{"formula": "LaO3V", "sg": "Pnma", "xc": "DFT (r2SCAN)", "mass per unit volume [g/cc]": 6.56, "formation energy with respect to competing phases [meV atom⁻¹]": -52, "cohesive energy of the solid [eV atom⁻¹]": 6.72}
{"formula": "Al2MoO6", "sg": "P42/mnm", "xc": "hybrid DFT (HSE06)", "computed bandgap energy [eV]": 2.2}
{"formula": "B3HfW2", "sg": "Pnma", "case": "(230)-oriented surface", "xc": "DFT (r2SCAN)", "surface energy γ [J/m2]": 2.6}
{"formula": "S2W", "sg": "P-62c", "case": "(0001)-oriented surface", "xc": "r2SCAN+D4", "surface energy γ [J/m2]": 0.1}
{"formula": "TlInP2", "sg": "I-42d", "xc": "DFT (r2SCAN)", "formation energy from the elements [eV atom⁻¹]": -0.1}
{"formula": "CaP2Sn2", "sg": "R-3m", "xc": "DFT (r2SCAN)", "surface energy weighted by Wulff facet area fractions [J/m2]": 0.26, "relative area of the most exposed facet family in the Wulff construction [%]": 55, "ECS flatness": 2.38, "Wulff shape elongation": 1, "sphericity of the Wulff shape": 0.76, "formation energy at a particle size of 5 nm [eV atom⁻¹]": -0.528}
{"formula": "AlHfTaN4", "sg": "P21/c", "case": "(10-1) surface", "xc": "DFT (r2SCAN)", "ionization potential [eV]": 4.5}
{"formula": "Au4BaLa4", "sg": "Immm", "xc": "DFT (r2SCAN)", "mean atomic volume [Å3/atom]": 32}